HSEsol run on ZrFeRhGa (F-43m, cubic) finished: lowest zone-centre optic mode frequency (negative when imaginary) = 199.3 cm^-1
DFT-PBEsol run on LuCuO2 (P63/mmc) finished: lowest zone-centre optic mode frequency (negative when imaginary) = 28.20 cm^-1, orientationally averaged electronic relative permittivity ε_r,∞ = 5.245, lattice thermal conductivity at 300 K, averaged over x, y and z = 14.69 W/m-K, κ_L (⊥ c, 300 K) = 14.63 W/m-K, average lattice thermal conductivity of the isotopically pure crystal at 300 K = 14.80 W/m-K, static refractive index n(0) averaged over directions = 2.290